Simulation summary

Task: estimate the learned potential, on a structure that it relaxed and DFT didn't result for the (001) surface of Ti5Cu3 (space group P4/mmm) (slab: large).
Answer: machine-learning force field (MLFF) adsorption energy ΔE_ads of F at a geometry relaxed only with the MLFF -2.20 eV

Q: What does learned potential, on a structure that it relaxed and DFT didn't give for a (0001) slab of hexagonal GaGeTi6 (space group P-6m2) (slab: large)?
A: The machine-learning force field (MLFF) adsorption energy ΔE_ads of F at a geometry relaxed only with the MLFF is -2.80 eV.